First-principles data

According to RPBE on rescaled r²SCAN geometries, a free-standing (11-20) nanofilm (thickness 0.65 nm) of molybdenum phosphide in P-6m2, #187 (4 atomic layers, with 5.6 H atoms/nm² adsorbed in an ordered layer on the top face) (remark: not checked against measurements) has a hydrogen adsorption energy ΔE<sub>ads</sub> per adatom (referenced to ½ H<sub>2</sub>, negative if favorable, without zero-point correction) of -0.40 eV.